{"compound": "BaMgC4", "space_group": "Cmmm", "system": "on the lattice of CaMgC4", "method": "r2SCAN", "mean distance to the nearest neighbour [Å]": 1.602, "mean distance from the Ba site to its 10 nearest neighbours [Å]": 2.711}
{"compound": "Mo2N", "space_group": "P-31m", "system": "on the lattice of V2N", "method": "r2SCAN", "mean distance to the nearest neighbour [Å]": 1.963, "mean distance from the Mo site to its 3 nearest neighbours [Å]": 1.982}
{"compound": "Ag2CuAl3", "space_group": "Cmmm, no. 65", "system": "on the lattice of Ru2CuAl3", "method": "r2SCAN", "mean distance to the nearest neighbour [Å]": 2.517, "mean distance from the Ag site to its 14 nearest neighbours [Å]": 2.760}
{"compound": "In4Al3P6Sb", "space_group": "Cm, no. 8", "system": "+3% shear strain between [001] and [010]", "method": "HSE06", "mean distance to the nearest neighbour [Å]": 2.437, "shortest distance from Al to its first shell of neighbours [Å]": 2.365, "longest distance from Al to its first shell of neighbours [Å]": 2.616}
{"compound": "CaYB4", "space_group": "P6/mmm, no. 191", "system": "on the lattice of CaScB4", "method": "r2SCAN", "mean distance to the nearest neighbour [Å]": 2.106, "mean distance from the Y site to its 12 nearest neighbours [Å]": 2.608}
{"compound": "CsCl-type MnPd", "system": "+3.6% shear strain between [110] and [001]", "method": "r2SCAN", "remark": "not the ground state", "mean distance to the nearest neighbour [Å]": 2.648, "shortest distance from Mn to its first shell of neighbours [Å]": 2.648, "longest distance from Mn to its first shell of neighbours [Å]": 2.740}
{"compound": "NbTi2InB", "space_group": "P4/mmm, no. 123", "system": "on the lattice of HfTi2InB", "method": "r2SCAN", "mean distance to the nearest neighbour [Å]": 2.375, "mean distance from the Nb site to its 2 nearest neighbours [Å]": 2.268}
{"compound": "HfMoS3Te", "space_group": "P3m1, no. 156", "system": "+1.6% biaxial strain in the (0001) plane, other dimensions held", "method": "r²SCAN+rVV10", "mean distance to the nearest neighbour [Å]": 2.552, "shortest distance from S to its first shell of neighbours [Å]": 2.460, "longest distance from S to its first shell of neighbours [Å]": 2.563}
{"compound": "ZrHfAlC", "space_group": "P-3m1, no. 164", "system": "on the lattice of ZrNbAlC", "method": "r2SCAN", "mean distance to the nearest neighbour [Å]": 2.418, "mean distance from the Hf site to its 3 nearest neighbours [Å]": 2.237}
{"compound": "Al2Tl2SSe3", "space_group": "P3m1, no. 156", "system": "-3% biaxial strain in the (0001) plane, other dimensions held", "method": "r2SCAN", "mean distance to the nearest neighbour [Å]": 2.674, "shortest distance from Se to its first shell of neighbours [Å]": 2.520, "longest distance from Se to its first shell of neighbours [Å]": 2.531}
{"compound": "MgAgInAl", "space_group": "Cm, no. 8", "system": "on the lattice of MgAgInGa", "method": "PBEsol", "mean distance to the nearest neighbour [Å]": 2.753, "mean distance from the Al site to its 10 nearest neighbours [Å]": 2.899}
{"compound": "CsAg2Br3", "space_group": "Immm, no. 71", "system": "on the lattice of CsAg2Cl3", "method": "HSE06", "mean distance to the nearest neighbour [Å]": 2.805, "mean distance from the Br site to its first shell of neighbours [Å]": 2.744}